Simulation summary

amorphous oxide of Ga and Zn in the atomic ratio 5:1, Ga atom (bonded to 4 O at 1.80 to 1.89 Å) (the 3rd highest in coupling of 3 such), defect-free quenched configuration #5; LAK on r²SCAN geometries (remark: such values missed their lab check; a learned potential made the glass); ⁷¹Ga quadrupolar coupling constant C_Q -30.9 MHz
amorphous oxide of Ga and Zn in the atomic ratio 2:1, Ga atom (bonded to 4 O; 3.07 Å from the defect) at an O vacancy (charge 0; the missing O was bonded to 2 Ga and 1 Zn; nearest metals Ga at 1.4 Å, Ga at 1.5 Å, Zn at 2.1 Å, Zn at 3.1 Å and Ga at 3.1 Å); HSE06 on r²SCAN geometries (remark: such values missed their lab check; a learned potential made the glass); ⁷¹Ga quadrupolar coupling constant C_Q -11.7 MHz
amorphous oxide of In and Ga in the atomic ratio 1:5, Ga atom (bonded to 4 O at 1.82 to 1.87 Å), defect-free quenched configuration #7; LAK on r²SCAN geometries (remark: such values missed their lab check; a learned potential made the glass); ⁷¹Ga quadrupolar coupling constant C_Q -14.7 MHz
amorphous oxide of Ga and Zn in the atomic ratio 1:1, Ga atom (with a share of the trapped electrons; neighbours O at 1.85, 1.87 and 2.02 Å; nearest metal Ga at 2.55 Å; 1.7 Å from the defect) at an O vacancy (charge 0; the missing O was bonded to 2 Ga and 1 Zn; nearest metals Ga at 1.5 Å, Ga at 1.7 Å, Ga at 3.5 Å, Ga at 3.6 Å and Zn at 3.6 Å); LAK on r²SCAN geometries (remark: such values missed their lab check; a learned potential made the glass; includes a lasting rearrangement of the glass); ⁷¹Ga quadrupolar coupling constant C_Q 20.6 MHz; electric field gradient asymmetry parameter 0.57
a-Ga2O3, Ga atom (bonded to 4 O; 3.58 Å from the defect) at an O vacancy (charge +2; the missing O was bonded to 3 Ga; nearest metals Ga at 2.1 Å, Ga at 2.2 Å, Ga at 3.0 Å, Ga at 3.1 Å and Ga at 3.3 Å); DFT-r2SCAN (remark: such values missed their lab check; a learned potential made the glass); ⁷¹Ga quadrupolar coupling constant C_Q 19.8 MHz; electric field gradient asymmetry parameter 0.56
amorphous mixed oxide of indium, gallium and zinc in the atomic proportions 1:4:1, Ga atom (bonded to 4 O at 1.81 to 1.88 Å), defect-free quenched configuration #3; LAK on r²SCAN geometries (remark: such values missed their lab check; a learned potential made the glass; the sign means little, as η is near 1); ⁷¹Ga quadrupolar coupling constant C_Q 14.9 MHz
amorphous oxide of In and Ga in the atomic ratio 1:2, Ga atom (bonded to 5 O; 3.61 Å from the defect) at an O vacancy holding two H (charge 0; as two H on metals; the missing O was bonded to 2 In and 1 Ga; nearest metals Ga at 1.9 Å, Ga at 2.7 Å, In at 2.9 Å, Ga at 3.2 Å and In at 3.3 Å); LAK on r²SCAN geometries (remark: such values missed their lab check; a learned potential made the glass); ⁷¹Ga quadrupolar coupling constant C_Q 23.1 MHz
amorphous mixed oxide of indium, gallium and zinc in the atomic proportions 1:2:1, Ga atom (bonded to 5 O; 3.92 Å from the defect) at an O vacancy (charge +2; the missing O was bonded to 1 In and 2 Zn; nearest metals Zn at 2.0 Å, In at 2.0 Å, Zn at 2.1 Å, Ga at 3.5 Å and In at 3.7 Å); LAK on r²SCAN geometries (remark: such values missed their lab check; a learned potential made the glass; includes a lasting rearrangement of the glass); ⁷¹Ga quadrupolar coupling constant C_Q -12.5 MHz
amorphous mixed oxide of indium, gallium and zinc in the atomic proportions 3:2:1, Ga atom (neighbours O at 1.80, 1.82, 1.88 and 1.95 Å; nearest metal In at 2.98 Å; 2.46 Å from the defect) at interstitial H (charge +1; as a hydroxyl; nearest metals Ga at 2.5 Å, In at 2.6 Å, In at 2.7 Å, In at 2.8 Å and In at 2.8 Å); DFT-r2SCAN (remark: such values missed their lab check; a learned potential made the glass; the sign means little, as η is near 1); ⁷¹Ga quadrupolar coupling constant C_Q 23.8 MHz; electric field gradient asymmetry parameter 0.94